Crystal & Space group & System & Theory & Remark & Result & measured \\
\hline
NbSi3C4 & P3m1 & - & rev-vdW-DF2 & - & density of states within about 0.2 eV of the Fermi level 0.322 states/eV per atom & - \\
CoCuGe$_{2}$ & Pmn2$_{1}$ & (100)-plane biaxial strain: -1% & r2SCAN & - & density of states within about 0.2 eV of the Fermi level 0.361 states/eV per atom & - \\
Li$_{2}$Be$_{2}$CTe & P4mm & at 20 GPa & r2SCAN+D3(BJ) & - & density of states within about 0.2 eV of the Fermi level 0.174 states/eV per atom & - \\
osbornite (TiN) & - & +2.4% biaxial strain in (111), no Poisson relaxation & PBE & - & density of states within about 0.2 eV of the Fermi level 0.437 states/eV per atom; mean Fermi velocity 6.809 10⁵ m/s; energy relative to the unstrained cell 21.98 meV/atom; mean in-plane stress, positive in tension 14.25 GPa & - \\
Ag2InSb & I4/mmm & at 4 GPa & PBE & - & density of states within about 0.2 eV of the Fermi level 0.314 states/eV per atom; mean Fermi velocity 11.29 10⁵ m/s & - \\
Cs$_{2}$ZrPCl & P$\bar{6}$m2 & - & LDA & - & density of states within about 0.2 eV of the Fermi level 1.132 states/eV per atom & - \\
MnCo$_{4}$Ni$_{3}$ & P$\bar{4}$m2 & +2% uniaxial strain parallel to [001] & PBEsol & - & density of states within about 0.2 eV of the Fermi level 1.152 states/eV per atom; spin polarisation near the Fermi level -45.47 %; largest spin moment on one atom 2.900 μB & - \\
TiMo & Pm$\bar{3}$m & - & LDA & - & density of states within about 0.2 eV of the Fermi level 1.608 states/eV per atom; energy relative to the Cmmm structure 44.40 meV/atom & - \\
FePt & Pm$\bar{3}$m & - & PBEsol & not the ground state & density of states within about 0.2 eV of the Fermi level 1.386 states/eV per atom; mean Fermi velocity 3.138 10⁵ m/s; spin polarisation near the Fermi level -81.48 %; largest spin moment on one atom 2.968 μB & FePt (CuAuI type, P4/mmm): ordered moment 2.8 μB (for Fe, 300 K, atomically ordered) \\
NiCu3 & R-3m & +2% biaxial strain in the (0001) plane & PBEsol & - & density of states within about 0.2 eV of the Fermi level 0.526 states/eV per atom; mean Fermi velocity 5.349 10⁵ m/s; energy relative to the unstrained cell 8.662 meV/atom; mean in-plane stress, positive in tension 6.198 GPa & - \\
CdIn$_{2}$GeO$_{6}$ & P$\bar{6}$m2 & - & LDA & - & density of states within about 0.2 eV of the Fermi level 0.080 states/eV per atom & - \\
LiNiO$_{2}$ & P4/mmm & (110)-plane biaxial strain: +0.75% & PBEsol & - & density of states within about 0.2 eV of the Fermi level 0.693 states/eV per atom; mean Fermi velocity 3.534 10⁵ m/s; largest spin moment on one atom 0.000 μB; energy relative to the unstrained cell 0.896 meV/atom; mean in-plane stress, positive in tension 2.885 GPa & - \\
Au$_{3}$InSn & P2/m & - & PBEsol & - & density of states within about 0.2 eV of the Fermi level 0.297 states/eV per atom & - \\
Fe$_{2}$PtNi & Pmmm & - & PBE & - & density of states within about 0.2 eV of the Fermi level 0.604 states/eV per atom; mean Fermi velocity 4.247 10⁵ m/s; spin polarisation near the Fermi level -41.00 %; largest spin moment on one atom 2.723 μB & - \\
CuGeSb$_{2}$S$_{5}$ & P3m1 & (0001)-plane biaxial strain: -0.5% & r2SCAN & - & density of states within about 0.2 eV of the Fermi level 0.452 states/eV per atom & - \\
MoPI & P$\bar{6}$m2 & - & PBE & - & density of states within about 0.2 eV of the Fermi level 0.831 states/eV per atom & - \\
CSi$_{5}$ & P3m1 & - & PBE & - & density of states within about 0.2 eV of the Fermi level 0.101 states/eV per atom & - \\
Heusler TiFe$_{2}$Sn & Fm$\bar{3}$m & (001)-plane biaxial strain: -0.5% & PBEsol & doubtful & density of states within about 0.2 eV of the Fermi level 0.137 states/eV per atom & - \\
VO$_{2}$(R) & - & - & BLYP & - & density of states within about 0.2 eV of the Fermi level 0.546 states/eV per atom; spin polarisation near the Fermi level 99.43 %; largest spin moment on one atom 1.057 μB & - \\
ordered Si$_{0.5}$Ge$_{0.25}$Sn$_{0.25}$ & R3m & -1.5% uniaxial strain parallel to [11$\bar{2}$0] & LDA & - & density of states within about 0.2 eV of the Fermi level 0.085 states/eV per atom & - \\
TiReGe & P$\bar{6}$2m & -1% uniaxial strain parallel to [11$\bar{2}$0] & r2SCAN & doubtful: the k-mesh, or the interpolation on it, may be too coarse & density of states within about 0.2 eV of the Fermi level 0.219 states/eV per atom & - \\
ordered Sn$_{0.4}$Si$_{0.6}$ & Imm2 & - & LDA & - & density of states within about 0.2 eV of the Fermi level 0.045 states/eV per atom & - \\
ψ-Au$_{3}$In$_{2}$ & - & - & vdW-DF-cx & - & density of states within about 0.2 eV of the Fermi level 0.291 states/eV per atom & - \\
SrMn2As2 & P-3m1 & -1.6% biaxial strain in the (0001) plane & BLYP & doubtful & density of states within about 0.2 eV of the Fermi level 0.228 states/eV per atom & - \\